[r2SCAN] non-crystalline In–Ga–Zn oxide with [In]:[Ga]:[Zn] = 1:1:4, O atom (bonded to 1 Ga and 3 Zn; 2.71 Å from the defect) at interstitial H (charge -1; as a hydroxyl; nearest metals Zn at 2.5 Å, In at 2.5 Å, Zn at 2.6 Å, Zn at 2.6 Å and In at 2.7 Å) (remark: such values missed their lab check; a learned potential made the glass; it may ionize in a larger cell; metals trap two of the electrons, and in HSE06 such forms are almost never as stable as charge +1; includes a lasting rearrangement of the glass): ¹⁷O QCC (C_Q) = 2.14 MHz, electric-field-gradient (EFG) asymmetry η = 0.89